Simulation summary

intermetallic Sc<sub>4</sub>Ag<sub>3</sub>Zn [P4/mmm]
functional: r2SCAN
reflectance trough wavelength: 540 nm
reflectivity at the dip: 36 %

yttrium arsenide (Y<sub>2</sub>As) [Pnma]
functional: r2SCAN+rVV10
reflectance trough wavelength: 530 nm
reflectivity at the dip: 33 %

intermetallic Ca<sub>2</sub>MgNi<sub>2</sub> [Immm]
functional: r2SCAN
reflectance trough wavelength: 660 nm
reflectivity at the dip: 56 %

intermetallic TiCu<sub>2</sub>Al<sub>3</sub> [Cmmm]
functional: r2SCAN
reflectance trough wavelength: 570 nm
reflectivity at the dip: 48 %

ordered LaGa<sub>0.5</sub>Al<sub>1.5</sub> [Fmmm]
functional: r2SCAN
reflectance trough wavelength: 580 nm
reflectivity at the dip: 46 %

Sc4Au3Sn [R-3m]
functional: r2SCAN
reflectance trough wavelength: 590 nm
reflectivity at the dip: 36 %

calcium zirconium nitride (CaZr<sub>4</sub>N<sub>5</sub>) [Immm]
functional: r2SCAN
reflectance trough wavelength: 440 nm
reflectivity at the dip: 8 %

barium nickel copper arsenide (BaNiCuAs<sub>2</sub>) [I-4m2]
functional: r2SCAN
reflectance trough wavelength: 520 nm
reflectivity at the dip: 25 %

anti-ReO3-type NNa<sub>3</sub>
functional: r2SCAN+rVV10
reflectance trough wavelength: 570 nm
reflectivity at the dip: 16 %

intermetallic Zr<sub>3</sub>Tc<sub>2</sub>Cu [P4/mmm]
functional: r2SCAN
reflectance trough wavelength: 660 nm
reflectivity at the dip: 47 %

calcium lanthanum yttrium telluride (CaLa<sub>2</sub>YTe<sub>4</sub>) [P2/m]
functional: r2SCAN+rVV10
reflectance trough wavelength: 530 nm
reflectivity at the dip: 10 %

B<sub>2</sub>C<sub>2</sub>Pr [P4/mbm]
functional: r2SCAN
reflectance trough wavelength: 520 nm
reflectivity at the dip: 19 %